Calculated properties

## Cu3AgHg2Sn2S4Se4 (P1)
GAM results
mixing energy relative to Cu2HgSnS2Se2 and Ag2HgSnS2Se2 in the P1 structure: 9.501 meV per atom

## CuAg3Hg2Sn2S4Se4 (P1)
DFT (PBEsol) results
mixing energy relative to Cu2HgSnS2Se2 and Ag2HgSnS2Se2 in the P1 structure: 5.918 meV per atom